AM05 predicts that neutral antisite Mg on the Rh sublattice in MgZrRhIn intermetallic in No. 216 (32-atom cell, from the pure elements) (remark: doubtful: it includes the strain energy of another functional's geometry) has a formation energy of 3.19 eV.